magnesium oxide, Na_Mg, charge -1, atom: O with 5 Mg at 2.00 to 2.09 Å and 1 Na at 2.22 Å, 2.2 Å from the defect
functional: PBEsol ΔSCF on r²SCAN geometries
remark: such values missed their lab check
O 1s core-electron binding energy shift (ΔCEBE) relative to the pristine lattice: -0.79 eV

clean Pt(111), O atom (bonded to C; O-C 1.17 Å; one of 3 alike) of intact adsorbed Mo(CO)6, coverage 0.94 per nm²
functional: PBEsol ΔSCF on r²SCAN+rVV10 geometries
remark: not checked against measurements; at best metastable, as a reacted form is lower
core-level shift (CLS) of O 1s, after addition of the surface's pre-adsorption work function, with respect to O bound to C in the free hexacarbonylmolybdenum(0) molecule: -2.59 eV

amorphous In-Ga-Zn oxide (In:Ga:Zn = 1:4:1), O atom (neighbours Ga at 1.80 Å (which has 4 O), Zn at 1.89 Å (4 O), In at 2.19 Å (6 O); 3.69 Å from the defect) at interstitial H (charge -1; as H on metal; nearest metals Zn at 1.7 Å, In at 1.8 Å, Ga at 2.8 Å, Ga at 2.9 Å and Ga at 3.4 Å)
functional: r²SCAN ΔSCF
remark: not checked against measurements; a learned potential made the glass; usually not the lowest form at this charge; without the cell's charged background, about 0.2 eV higher per unit of positive charge
XPS chemical shift ΔEb of the O 1s level relative to its mean in the defect-free film: -0.66 eV

reduced-density amorphous InGaZnO₄ (ρ = 4.75 g cm⁻³), O atom (neighbours Ga at 1.83 Å (which has 4 O), Zn at 1.88 Å (4 O), In at 2.26 Å (5 O); 3.76 Å from the defect) at an O vacancy holding two H (charge 0; as two H on metals; the missing O was bonded to 1 In and 3 Zn; nearest metals Zn at 1.8 Å, In at 1.9 Å, Zn at 2.0 Å, Zn at 3.2 Å and Zn at 3.2 Å)
functional: LAK ΔSCF on r²SCAN geometries
remark: not checked against measurements; a learned potential made the glass; includes a lasting rearrangement of the glass
XPS chemical shift ΔEb of the O 1s level relative to its mean in the defect-free film: -0.86 eV